Compound	Symmetry	Case	Functional	Remark	Result
B8 aluminum arsenide	-	Si_Al, 1 out of 18	PBEsol	-	substitution energy E_sub 0.91 eV
VRh6Al	P4/mmm	neutral Al_V, 32-atom supercell, referenced to the pure elements	r2SCAN	-	ΔEf -0.11 eV
HfV6Ge6	P6/mmm	W_V, 1 out of 18	PBEsol	doubtful	substitution energy E_sub 0.97 eV
K2TcCl6	-	(111) film, about 11 Å thick	LDA	-	N(E) within ~0.2 eV of EF 1.282 states/eV per atom
NbW3S2Se6	Imm2	neutral V_Se (site 1 of 3), 24-site supercell	rVV10	-	N(E) within ~0.4 eV of EF 0.243 states/eV per atom
Ca2MgZn3	P63/mmc	Cu substituting for Mg, 1 in 6	LDA	doubtful: it includes the strain energy of another functional's geometry	substitution energy E_sub -0.04 eV
Sc4Ir2Rh	R-3m	(0001)-oriented surface, 21.9 Å thick	optB88-vdW	-	WF 2.34 eV
ordered Sn0.5Si3.5Ge3C	Imm2	neutral Cu_i, 32-site supercell	GFN1-xTB (tight binding)	-	N(E) within ~0.4 eV of EF 0.249 states/eV per atom
Mg3WPt12	P4/mmm	neutral V_Pt (site 2 of 5), 32-atom supercell, referenced to the pure elements	SevenNet-0 (machine-learned potential)	-	ΔEf 0.97 eV
Li2CuAgO4	Pmm2	-	r2SCAN	-	N(E) within ~0.4 eV of EF 0.383 states/eV per atom
In6Ga2Bi	C2/m	(100)-oriented surface, 9.6 Å thick	HSE06	-	WF 3.89 eV
MgAuCu2	P4/mmm	neutral N_i, 32-atom supercell, referenced to the pure elements	LDA	doubtful: it includes the strain energy of another functional's geometry	ΔEf -0.43 eV